* adsorbate-free Ir(111), surface Ir atom (bonded to 9 Ir, and to C of the adsorbate; 0.1 Å above the adsorbate-free surface's top heavy atom) beside the adsorbed product of the step GaMe3 → GaMe2* + Me*, coverage 0.98 × 10¹⁴ cm⁻²: r²SCAN+rVV10 (remark: the product may have lower forms) min. Ir-Ir bond distance 2.71 angstrom, longest Ir–Ir bond 2.77 angstrom, bond length between surface Ir and adsorbate C 2.11 angstrom